Simulation summary

Q: What does B2GP-PLYP-D3(BJ)//ωB97X-D3(BJ) give for the gas-phase dissociative ionization e⁻ + WO2H(OiPr) → WO2(OiPr)⁺ + H + 2 e⁻ (remark: not checked against measurements)?
A: The thermochemical threshold energy at 0 K is 11.73 eV.

Task: estimate the CCSD(T)//ωB97X-D3(BJ) result for the electron-induced loss of a singly charged fluorine cation from gas-phase WF(NH2) leaving neutral W(NH2) and 2 free electrons (remark: not checked against measurements; a ground state's spin is unsure).
Answer: thermochemical threshold energy at 0 K 23.30 eV

Q: What does r2SCAN-D4//ωB97X-D3(BJ) give for the electron-induced loss of a singly charged iodine cation from gas-phase InI3 leaving neutral InI2 and 2 free electrons (remark: not checked against measurements)?
A: The thermochemical threshold energy at 0 K is 12.87 eV.

Task: estimate the B2GP-PLYP-D3(BJ)//ωB97X-D3(BJ) result for the gas-phase dissociative electron attachment e⁻ + InH3(NMe3) → InH2(NMe3)⁻ + H (remark: not checked against measurements).
Answer: thermochemical threshold energy at 0 K 2.30 eV